Formula	Symmetry	Theory	Result	measured
orthorhombic TiRuNb₂O₈	C222, no. 21	DFT (PBEsol)	ρ 5.590 g cm⁻³; mean NN distance 1.956 angstrom; lattice parameter a 5.612 angstrom; b lattice parameter 8.679 angstrom; cell length c 5.644 angstrom; mean bond length at the Ti site for 6-fold coordination 1.945 angstrom	-
tetragonal ZnCdO₂	P4̄m2, no. 115	DFT (PBE)	ρ 5.981 g cm⁻³; mean NN distance 2.069 angstrom; mean bond length at the Zn site for 4-fold coordination 2.019 angstrom; mean bond length at the Cd site for 4-fold coordination 2.221 angstrom	-
cubic Ga₄SbAs₃	P4̄3m, no. 215	DFT (PBEsol)	ρ 5.382 g cm⁻³; mean NN distance 2.489 angstrom; lattice parameter a 5.779 angstrom; mean bond length at the Sb site for 4-fold coordination 2.586 angstrom; mean bond length at the As site for 4-fold coordination 2.475 angstrom	-
tetragonal Al₂AsP	P4̄m2, no. 115	DFT (r2SCAN)	ρ 3.055 g cm⁻³; mean NN distance 2.404 angstrom; mean bond length at the P site for 4-fold coordination 2.390 angstrom; mean bond length at the As site for 4-fold coordination 2.443 angstrom	-
tetragonal Mg₂Li₃NiIn₂	P4̄m2, no. 115	DFT (PBE)	ρ 4.287 g cm⁻³; mean NN distance 2.781 angstrom; lattice parameter a 4.556 angstrom; cell length c 6.675 angstrom; mean bond length at the Ni site for 8-fold coordination 2.754 angstrom; mean bond length at the Li site for 8-fold coordination 2.850 angstrom	-
CaY2Te2Se2	P2/m	DFT (PBEsol)	ρ 4.908 g cm⁻³; mean NN distance 2.884 angstrom; lattice parameter a 7.121 angstrom; b lattice parameter 4.240 angstrom; cell length c 7.247 angstrom; lattice angle β of the conventional cell 102.7 degrees	-
tetragonal LaBi₂GaBr₃	P4/mmm, no. 123	DFT (r2SCAN)	ρ 6.000 g cm⁻³; mean NN distance 2.984 angstrom; lattice parameter a 5.969 angstrom; cell length c 6.730 angstrom; mean bond length at the La site for 6-fold coordination 3.111 angstrom; mean bond length at the Bi site for 6-fold coordination 3.111 angstrom	-
PdSeTe	Pca21	DFT (PBEsol)	ρ 8.101 g cm⁻³; mean NN distance 2.605 angstrom; lattice parameter a 6.365 angstrom; b lattice parameter 6.331 angstrom; cell length c 6.368 angstrom; mean bond length at the Te site for 3-fold coordination 2.696 angstrom	-
monoclinic Cs₃LaLu₂S₆	C2/m, no. 12	DFT (PBEsol)	ρ 5.280 g cm⁻³; mean NN distance 2.884 angstrom; lattice parameter a 7.037 angstrom; b lattice parameter 12.19 angstrom; cell length c 8.261 angstrom; lattice angle β of the conventional cell 106.5 degrees	-
monoclinic Al₆As₂PSb₃	Cm, no. 8	DFT (PBE)	ρ 3.736 g cm⁻³; mean NN distance 2.500 angstrom; lattice parameter a 7.269 angstrom; b lattice parameter 12.59 angstrom; cell length c 7.290 angstrom; lattice angle β of the conventional cell 109.4 degrees	-
monoclinic W₂TeSSe₂	Pm, no. 6	r2SCAN+rVV10	ρ 8.908 g cm⁻³; mean NN distance 2.527 angstrom; lattice parameter a 5.753 angstrom; b lattice parameter 3.328 angstrom; cell length c 13.34 angstrom; lattice angle β of the conventional cell 90.01 degrees	-
rhombohedral Li₂Sr₆SbAsO₁₂	R3̄, no. 148	DFT (PBEsol)	ρ 5.206 g cm⁻³; mean NN distance 2.095 angstrom; lattice parameter a 9.630 angstrom; cell length c 11.06 angstrom; mean bond length at the Sb site for 6-fold coordination 2.002 angstrom; mean bond length at the As site for 6-fold coordination 1.883 angstrom	-
orthorhombic SnSi₃	Cmcm, no. 63	DFT (PBE)	ρ 3.539 g cm⁻³; mean NN distance 2.451 angstrom; lattice parameter a 8.223 angstrom; b lattice parameter 11.65 angstrom; cell length c 3.976 angstrom; mean bond length at the Sn site for 4-fold coordination 2.631 angstrom	-
monoclinic Ga₃AlSbPAs₂	Pm, no. 6	DFT (PBEsol)	ρ 4.776 g cm⁻³; mean NN distance 2.435 angstrom; lattice parameter a 5.708 angstrom; b lattice parameter 4.049 angstrom; cell length c 8.105 angstrom; lattice angle β of the conventional cell 90.06 degrees	-
ScGaAl2N4	P2/m	DFT (PBE)	ρ 4.874 g cm⁻³; mean NN distance 2.080 angstrom; mean bond length at the Sc site for 6-fold coordination 2.193 angstrom; mean bond length at the Ga site for 6-fold coordination 2.162 angstrom	-
monoclinic ZnHfO₃	C2/m, no. 12	DFT (PBE)	ρ 7.600 g cm⁻³; mean NN distance 1.987 angstrom; lattice parameter a 13.17 angstrom; b lattice parameter 3.254 angstrom; cell length c 6.146 angstrom; lattice angle β of the conventional cell 104.5 degrees	-
orthorhombic Nb₂VSn	Ama2, no. 40	DFT (PBE)	ρ 8.330 g cm⁻³; mean NN distance 2.641 angstrom; lattice parameter a 5.182 angstrom; b lattice parameter 7.340 angstrom; cell length c 7.452 angstrom; mean bond length at the V site for 14-fold coordination 3.028 angstrom	-
orthorhombic TaNbWP₃	Amm2, no. 38	DFT (r2SCAN)	ρ 9.916 g cm⁻³; mean NN distance 2.491 angstrom; lattice parameter a 6.530 angstrom; b lattice parameter 3.292 angstrom; cell length c 17.16 angstrom; mean bond length at the W site for 6-fold coordination 2.477 angstrom	-
rhombohedral TaNb₂C₃	R32, no. 155	DFT (PBEsol)	ρ 9.836 g cm⁻³; mean NN distance 2.253 angstrom; lattice parameter a 5.240 angstrom; cell length c 8.579 angstrom; mean bond length at the Nb site for 6-fold coordination 2.259 angstrom; mean bond length at the Ta site for 6-fold coordination 2.254 angstrom	-
monoclinic Ba₄Y₂ScInSe₁₀	Cm, no. 8	DFT (r2SCAN)	ρ 5.176 g cm⁻³; mean NN distance 2.825 angstrom; lattice parameter a 18.22 angstrom; b lattice parameter 4.326 angstrom; cell length c 13.65 angstrom; lattice angle β of the conventional cell 91.23 degrees	-
triclinic HfGeSi₂N₄O₂	P1, no. 1	DFT-LDA	ρ 4.798 g cm⁻³; mean NN distance 1.708 angstrom; lattice parameter a 5.102 angstrom; b lattice parameter 5.522 angstrom; cell length c 5.557 angstrom; mean bond length at the Ge site for 4-fold coordination 1.813 angstrom	-
TaNbN	P1	DFT (PBEsol)	ρ 12.12 g cm⁻³; mean NN distance 2.140 angstrom; lattice parameter a 4.935 angstrom; b lattice parameter 5.252 angstrom; cell length c 5.262 angstrom; mean bond length at the Nb site for 3-fold coordination 2.152 angstrom	-
monoclinic Mg₂Zn₆S₆SeTe	Cm, no. 8	DFT (PBEsol)	ρ 4.071 g cm⁻³; mean NN distance 2.373 angstrom; lattice parameter a 26.62 angstrom; b lattice parameter 3.904 angstrom; cell length c 6.802 angstrom; lattice angle β of the conventional cell 104.3 degrees	-
monoclinic YScAl₃N₅	Cm, no. 8	DFT (PBEsol)	ρ 4.553 g cm⁻³; mean NN distance 2.018 angstrom; lattice parameter a 9.480 angstrom; b lattice parameter 4.441 angstrom; cell length c 6.685 angstrom; lattice angle β of the conventional cell 132.4 degrees	-
orthorhombic Bi₂Se₂S	Pnma, no. 62	DFT (PBEsol)	ρ 7.562 g cm⁻³; mean NN distance 2.751 angstrom; lattice parameter a 11.66 angstrom; b lattice parameter 4.058 angstrom; cell length c 11.28 angstrom; mean bond length at the Se site for 3-fold coordination 2.930 angstrom	-
orthorhombic InSc₂N₃	Amm2, no. 38	DFT (PBEsol)	ρ 4.994 g cm⁻³; mean NN distance 2.137 angstrom; lattice parameter a 4.563 angstrom; b lattice parameter 3.718 angstrom; cell length c 19.35 angstrom; mean bond length at the Sc site for 4-fold coordination 2.172 angstrom	-
CsRbKScH6	F-43m	DFT (PBE)	ρ 2.561 g cm⁻³; mean NN distance 2.326 angstrom; lattice parameter a 9.284 angstrom; mean bond length at the Rb site for 12-fold coordination 3.298 angstrom; mean bond length at the Cs site for 12-fold coordination 3.298 angstrom	-
Al12Ag3Au	Im-3m	DFT (PBE)	ρ 5.202 g cm⁻³; mean NN distance 2.877 angstrom; lattice parameter a 8.139 angstrom; mean bond length at the Ag site for 12-fold coordination 2.877 angstrom; mean bond length at the Au site for 12-fold coordination 2.877 angstrom	-
In2AlGaP2As2	Fmm2	DFT (r2SCAN)	ρ 4.624 g cm⁻³; mean NN distance 2.455 angstrom; lattice parameter a 8.131 angstrom; b lattice parameter 8.183 angstrom; cell length c 11.62 angstrom; mean bond length at the Ga site for 4-fold coordination 2.436 angstrom	-
tetragonal Li₄Ag₂BiSb	P4̄m2, no. 115	DFT (r2SCAN)	ρ 6.332 g cm⁻³; mean NN distance 2.881 angstrom; mean bond length at the Bi site for 8-fold coordination 2.935 angstrom; mean bond length at the Sb site for 8-fold coordination 2.871 angstrom	-
B2 AlCo	Pm3̄m, no. 221	DFT (PBEsol)	ρ 6.295 g cm⁻³; mean NN distance 2.451 angstrom; mean bond length at the Al site for 12-fold coordination 2.577 angstrom; mean bond length at the Co site for 12-fold coordination 2.577 angstrom	density 6.14 g/cm³ (B2, from lattice parameters)
monoclinic Cs₂TiBrI₂Cl₃	Cm, no. 8	DFT-LDA	ρ 4.378 g cm⁻³; mean NN distance 2.716 angstrom; lattice parameter a 10.39 angstrom; b lattice parameter 10.46 angstrom; cell length c 7.311 angstrom; lattice angle β of the conventional cell 134.0 degrees	-